Calculated properties

crystal; system; method; remark; r(C-H) [angstrom]; carbon–carbon bond length [angstrom]; z − z(top heavy atom of the adsorbate-free surface) [angstrom]
α-cristobalite SiO2(101) with 4.9 Q³ silanols/nm²; "C atom (in C3H9AlNO; bonded to 3 H and C; one of 2 alike) of the adsorbed product of the step O-AlMe(OiPr)* + NH3 → O-Al(NH2)(OiPr)* + CH4 (earlier: AlMe2(OiPr) monomer binds at O-H and loses Me as CH4), coverage 0.61 per nm²"; r²SCAN+rVV10; the product may have lower forms; 1.09; 1.52; 1.5